Ba4Zn2AsPBi2 in Cm, no. 8 | DFT-PBE | ΔH_mix relative to Ba2ZnAsBi (Ima2) and Ba2ZnPBi (Ima2): -0.220 meV atom⁻¹